First-principles data

Formula & Space group & System & Method & Result \\
\hline
monoclinic ordered Hf$_{0.75}$Zr$_{0.25}$Se$_{2}$ & C2/m, No. 12 & +2% isotropic strain within the (100) plane & PET-OMat-S+D3(BJ) (machine-learned potential) & strain energy E$_{s}$ 8.124 meV per atom; half-trace of the in-plane stress tensor (compression negative) 2.589 GPa \\
SnPtSe4 & - & sheet, +0.75% biaxial strain in its plane & PET-MAD-S 1.6 (machine-learned potential) & strain energy E$_{s}$ 1.259 meV per atom; average in-plane stress σ$_{2D}$ (+ tensile, − compressive) 0.639 N/m \\
BaSrTiPbO6 & Pmm2 & +1.6% biaxial strain in the (001) plane & PET-OMat-S (machine-learned potential) & strain energy E$_{s}$ 5.192 meV per atom; half-trace of the in-plane stress tensor (compression negative) 3.437 GPa \\
Ni & - & under biaxial strain of +1.5% in the (001) plane, other dimensions fixed & MEAM (force field) & strain energy E$_{s}$ 5.997 meV per atom; half-trace of the in-plane stress tensor (compression negative) 5.657 GPa \\